Calculated properties

crystal	space group	system	method	remark	CBM effective mass [m_0]	experiment
Al3P2As	P3m1, trigonal	+2.4% biaxial strain in the (0001) plane, other dimensions held	revPBE+D3(BJ)	-	0.33	-
GeSi2N4	P21/m, monoclinic	+2% uniaxial strain along [010]	PBEsol	doubtful	0.43	-
Sn2HfZrO6	P4/mmm, tetragonal	-	RPBE	doubtful	0.26	-
PbCdSe2	Cm, monoclinic	-	PBE	doubtful	0.62	-
CuAu-ordered GaAlAs2	P-4m2, tetragonal	+3% uniaxial strain along [100]	r2SCAN+D4	-	0.16	-
cubic calcium metastannate	-	-	PBE	-	0.20	-
BaHfSi3O9	P-6c2	-	mBJ	-	2.47	-
MgSnZn2O4	P-42m, tetragonal	at 4 GPa	WC	doubtful	0.40	-
dirubidium trisulfide	Cmc21, orthorhombic	-	PBEsol	-	0.60	-
Ba2ZrHfO6	P4/mmm	-	r2SCAN	-	0.52	-
double perovskite LiSr2ReO6	Fm-3m, cubic	+2% uniaxial strain along [111]	PBEsol	-	0.89	-
LaYNb2O8	C2, monoclinic	+1.12% shear strain between [001] and [010]	PBE	doubtful	1.48	-
Cs3ZnBr5	I4/mcm, tetragonal	-3% biaxial strain in the (001) plane	r2SCAN	-	0.41	-
In2GaAlO6	P-6m2	+3% shear strain between [0001] and [11-20]	PW91	-	0.21	-
Ba3HfSn2O9	Cmmm, orthorhombic	-	PBEsol	-	0.29	-
10H-ZnS	P63mc	-0.5% uniaxial strain along [11-20]	PBEsol	-	0.17	unstrained ZnS (hexagonal (C6v)): electron mass 0.28 m_e (single crystal)
Hg2Zn6S7Se	P3m1, trigonal	-2% biaxial strain in the (11-20) plane	PBE	-	0.12	-
TaNbO5	Pmm2, orthorhombic	-	PBE	-	0.68	-
YAlN2	P3m1	-	PBE+D2	-	0.25	-
YLuAl2O6	R3	-	PBE	-	0.45	-
β-FeP4	C2/c	-1.5% biaxial strain in the (001) plane	PBEsol	-	0.58	-
InGaSSe	-	sheet, +0.5% biaxial strain in its plane	PBE	-	0.20	-
W2S3Se	-	freestanding sheet	LDA	-	0.29	-
TiSn2SiO8	P-1, triclinic	-	PBEsol	-	1.26	-
KInP2S7	C2, monoclinic	-0.75% biaxial strain in the (001) plane	LDA	-	1.23	-
Pb6OS5	C2/m, monoclinic	-	PBE	doubtful	0.13	-
WMoS4	C2/m, monoclinic	at 6 GPa	GFN1-xTB (tight binding)	doubtful	0.89	-
Sn3S2Se4	-	freestanding sheet, +1.6% biaxial strain in its plane	r2SCAN	doubtful	0.35	-
BST 50/50	I4mm, tetragonal	+3% shear strain between [001] and [100]	LDA	-	0.56	-
HfZr2TiO8	P-42m, tetragonal	+1.5% biaxial strain in the (001) plane, other dimensions held	PBE	doubtful	2.06	-
Pb2TiSiO6	Fm-3m	-	LDA	doubtful	1.58	-
rutile tin(IV) oxide	-	+1.5% biaxial strain in the (001) plane, other dimensions held	PBEsol	-	0.14	unstrained SnO2 (P42/mnm): electron mass 0.3 m_e (density-of-states)